WOI4 in I4/m; vdW-DF2; ΔHf: -0.98 eV/atom
tetragonal LuBiV2O8 in I-4, #82; AM05+U; calculated minimum direct band gap: 2.599 eV
tetragonal In2GaF5 in I4mm, #107; rVV10; atomic volume: 19.9 A^3/atom
CaGaAlSe2S2 in P21, +0.8% biaxial strain in the (010) plane; r2SCAN+D3(BJ)-ATM; atomic volume: 24.5 A^3/atom